First-principles data

formula; space group; system; functional; remark; result
gas-phase dissociation InCl(NEt2)⁻ → In(NEt2)⁻ + Cl; -; -; ωB97M-V//ωB97X-D3(BJ); not checked against measurements; dissociation energy at 0 K 4.89 eV
2H-molybdenum(IV) sulfide; P6_3/mmc, hexagonal; Au_{Mo}; r²SCAN+rVV10 with HSE06 band edges; "a charge may not be stable; a lower state may be missing"; lowest stable charge -2 e
splitting of adsorbed Ta(CH3O)3(NH2) into adsorbed Ta(CH3O)3(NH) and one hydrogen adatom on the nitrogen-terminated (10-11) plane of epsilon-phase TaN; -; -; harmonic transition-state theory on RPBE//rev-vdW-DF2; a stray imaginary mode, so a lower structure may lie near; "log10 of the forward rate constant in s⁻¹ (200 °C) 4.3; log10 of the forward rate constant in s⁻¹ (300 °C) 5.9; log10 of the forward rate constant in s⁻¹ (400 °C) 7.1; log10 of the backward rate constant in s⁻¹ (300 °C, per site at unit coverages) -0.6"
CF3COOH/fluorinated m-HfO2(-111) (18.3 F nm⁻²); -; coverage 0.76 per nm², intact; r²SCAN+rVV10; "the surface is metastable, as it has a lower form; a bond of the surface opens"; "deformation energy of the surface 0.65 eV; deformation energy of the adsorbate 0.16 eV; interaction energy of the deformed adsorbate and surface -2.05 eV; nonlocal dispersion term of the adsorption energy -0.34 eV"
4H-carborundum; -; Ni_{C}, on the 2a site with 4 Si neighbours at a mean 1.89 Å; r2SCAN meta-GGA; this charge state isn't settled; "distance from the Ni atom to its nearest neighbour, Si (charge -1) 2.04 Å; displacement of the Ni atom from the lattice site (charge -1) 0.24 Å"
gas-phase dissociation BMe2(NHMe) → BMe(NHMe) + CH3; -; -; ωB97M-V//ωB97X-D3(BJ); not checked against measurements; bond dissociation energy at 0 K 4.46 eV
W(110) with adsorbed SiH3CH3; -; -; r²SCAN+rVV10//rev-vdW-DF2; the same calculation in rev-vdW-DF2 missed its lab check; "adsorption energy (negative if bound) -3.32 eV; formation energy (against CH4(g), SiH4(g) and H2(g)) -3.07 eV"
amorphous In-Ga-Zn oxide (In:Ga:Zn = 2:1:3); -; O atom (bonded to 2 In and 2 Zn at 2.04 to 2.15 Å), defect-free, quenched sample 2; LAK on r²SCAN geometries; "such values missed their lab check; a learned potential made the glass"; quadrupole coupling C_Q of ¹⁷O -2.53 MHz
clean Cu(111) surface; -; "tricarbonyl(trimethylenemethane)ruthenium adsorbed on a full inhibitor layer of ethanol (bound by EtOH → C2H5O* + ½ H2; 4.7 per nm²), less one molecule per cell,, 1.48 nm² cell, gas at 10 Pa"; transition-state theory on rev-vdW-DF2//r²SCAN+rVV10; "not checked against measurements; the inhibitors move aside, over an unknown barrier; with estimated vibrations"; log10 of the equilibrium fractional coverage by the intact molecule, ignoring reactions (250 °C) -10.0
reaction Ir(C2H4)2(acac)* + O* → Ir(C2H4)2* + CH3C(O)2CHC(CH3)O* on Ir(211); -; acac: acetylacetonate; optB88-vdW//rev-vdW-DF2; this method puts whole depositions too far uphill; reaction energy (each species adsorbed separately) -0.92 eV
Rh(C2H5)(CO)2 adsorbed on Rh(111); -; -; rev-vdW-DF2; -; "longest C-O bond length within the adsorbate 1.23 Å; Rh-O bond length within the adsorbate 2.29 Å"
underdense amorphous InGaZnO4 of density 5.53 g/cm³; -; "Ga atom (neighbours O at 1.83, 1.83 and 1.86 Å; H at 1.63 Å; nearest metal Zn at 3.09 Å; 1.63 Å from the defect) at an O vacancy holding two H (charge 0; as two H on metals; the missing O was bonded to 1 Ga and 2 Zn; nearest metals Zn at 1.7 Å, Ga at 2.2 Å, Zn at 2.6 Å, Zn at 3.3 Å and Ga at 3.7 Å)"; HSE06 ΔSCF on r²SCAN geometries; "not checked against measurements; a learned potential made the glass; includes a lasting rearrangement of the glass"; core-level Ga 2p binding-energy shift (relative to its element's mean in the defect-free film) -0.40 eV